{"formula": "Cu2GaAlO4", "sg": "P-3m1", "case": "+2.4% biaxial strain parallel to (0001), zero out-of-plane strain", "xc": "HSE06", "calculated Eg (direct) [eV]": 4.096}
{"formula": "NbSe2Br2", "sg": "C2/m", "case": "ε_biax = +1.2% in the (001) plane", "xc": "r2SCAN+D3(BJ)-ATM", "calculated Eg (direct) [eV]": 0.942}
{"formula": "cubic SrTiO3", "xc": "B3LYP", "calculated Eg (direct) [eV]": 3.913, "experimental value": "smallest direct gap = 3.74 eV (photoelectrolysis quantum efficiency)"}
{"formula": "Au2WS4", "sg": "P-42m", "xc": "PBE0@PBE", "calculated Eg (direct) [eV]": 2.367}